First-principles data

Calculations on Cs2GeBr5I (space group I4mm) with HSE06 hybrid DFT yield a theoretical band gap of 1.67 eV.
Calculations on a (110)-oriented Ti2Pd2AlSb surface (space group I-42d, tetragonal) (6.4 Å film) with mBEEF yield a work function of 4.21 eV.
With PET-OMat-S (machine-learned potential), we obtain for Ga4Al3N7 (space group R3m, rhombohedral) a bulk modulus of 177 GPa.
Calculations on TiSi3C4 (space group Amm2, orthorhombic) with HSE06 hybrid DFT yield a theoretical widest gap near the Fermi level of 2.378 eV and a theoretical gap between filled and empty levels of 2.378 eV.
With HSE06 hybrid DFT, we obtain for LaSeCl (space group Pnma) a theoretical band gap of 2.10 eV.
With r2SCAN meta-GGA, we obtain for the neutral W vacancy (V(W)) (next to 4 Mo and 4 W) in W3Mo4 (space group I4/mmm, tetragonal) (35-atom cell) a mean outward shift of the defect site's first shell of neighbours of -0.021 Å and a largest shift of a host atom of 0.025 Å.
With HSE06+D3, we obtain for a sheet of PH4Br (space group P4/nmm) (1 layer) an electron affinity of 1.69 eV.
Calculations on HfZrSe2H4 (space group Pm, monoclinic) with AM05 yield an energy of mixing from HfSeH2 and ZrSeH2 in the R3m structure of -0.402 meV/atom.
Calculations on a Ge-on-P substitution (Ge(P)) (site 2 of 2) in In5P3As2 (space group C2/m, monoclinic) (1 in 9) with DFT (PBEsol) yield a density of states within about 0.4 eV of the Fermi level of 0.480 states/eV per atom.
With LAK, we obtain for neutral interstitial B (B(i)) in SrMg8Ir4 (space group I4/mmm, tetragonal) (52-atom cell, from the pure elements) (remark: doubtful: it includes the strain energy of another functional's geometry) a formation energy of 0.64 eV.
Calculations on a (001)-oriented V2Pd5 surface (space group C2/c, monoclinic) (7.0 Å film) with PET-OMat-S (machine-learned potential) yield a surface energy of 1.80 J/m².
Calculations on the (11-20) surface of K2Pb2AsSb (space group P3m1) (6.6 Å film) with DFT (PBEsol) yield a surface energy of 0.33 J/m².
With HSE06 hybrid DFT, we obtain for RbLiSe (space group P4/nmm, tetragonal) a theoretical smallest direct gap of 3.518 eV.
With r²SCAN+SOC, we obtain for the (10-11) surface of AlB2-type TaB2 (space group P6/mmm) (4.1 Å film) a surface energy of 1.89 J/m².
With DFT-LDA, we obtain for Sc8Se3S4 (space group C2/m, monoclinic) a density of states within about 0.4 eV of the Fermi level of 0.550 states/eV per atom.
With HSE06 hybrid DFT, we obtain for a Bi-on-Si substitution (Bi(Si)) in Ca3SiO (space group Imma, orthorhombic) (1 in 8) (remark: doubtful) a substitution energy of -0.65 eV.